First-principles data

Task: estimate the r2SCAN, with independent particles result for CrNi₆Ga (P4/mmm, no. 123).
Answer: 193 nm k value of the film 1.93 and film n at 193 nm 1.41

Q: What does r2SCAN+rVV10, with independent particles give for La₄Bi₃Te (I4/mmm, no. 139)?
A: The 193 nm k value of the film is 2.18 and the film n at 193 nm is 1.35.

Task: estimate the r2SCAN, with independent particles result for ZrPt₂Cu (P4/mmm, no. 123).
Answer: 193 nm k value of the film 2.20, film n at 193 nm 1.29 and thickness needed to block 193 nm light to OD 3 50 nm

Task: estimate the r2SCAN, with independent particles result for D011 nickel trialuminide.
Answer: 193 nm k value of the film 2.39, film n at 193 nm 0.81 and thickness needed to block 193 nm light to OD 3 48 nm

Q: What does r2SCAN, with independent particles give for LiSmSn (P6₃mc, no. 186)?
A: The 193 nm k value of the film is 2.12, the film n at 193 nm is 0.78 and the thickness needed to block 193 nm light to OD 3 is 54 nm.

Q: What does r2SCAN+rVV10, with independent particles give for Ga4Te (I4/m)?
A: The 193 nm k value of the film is 2.20 and the film n at 193 nm is 0.37.

Q: What does r2SCAN+U with the gap of HSE06, with independent particles give for Sc₃VO₆ (R-3, no. 148)?
A: The 193 nm k value of the film is 0.16 and the film n at 193 nm is 2.53.

Task: estimate the r2SCAN+U with the gap of HSE06, with independent particles result for KNiSbO4 (Cm).
Answer: 193 nm k value of the film 0.45 and film n at 193 nm 2.02

Task: estimate the r2SCAN+rVV10, with independent particles result for AgCdSb (F-43m, no. 216).
Answer: 193 nm k value of the film 1.71, film n at 193 nm 0.82 and thickness needed to block 193 nm light to OD 3 67 nm

Task: estimate the r2SCAN+rVV10, with independent particles result for Sc₃SbTe₂ (R-3m, no. 166).
Answer: 193 nm k value of the film 2.01 and film n at 193 nm 1.82

Task: estimate the r2SCAN+rVV10, with independent particles result for Cs₂Ag₂F₅ (P4/mmm, no. 123).
Answer: 193 nm k value of the film 0.22 and film n at 193 nm 1.60

Q: What does r2SCAN+rVV10, with independent particles give for IST (Immm, no. 71)?
A: The 193 nm k value of the film is 1.92 and the film n at 193 nm is 1.22.